{"formula": "amorphous Ga-Zn oxide (Ga:Zn = 5:1)", "case": "Ga atom (bonded to 4 O; 3.64 Å from the defect) at interstitial H (charge -1; as H on metal; nearest metals Ga at 1.6 Å, Zn at 2.0 Å, Ga at 3.1 Å, Zn at 3.1 Å and Zn at 3.2 Å)", "xc": "LAK on r2SCAN geometries", "remark": "such values missed their lab check; a learned potential made the glass; usually not the lowest form at this charge; includes a lasting rearrangement of the glass", "quadrupole coupling C_Q of ⁷¹Ga [MHz]": 18.2}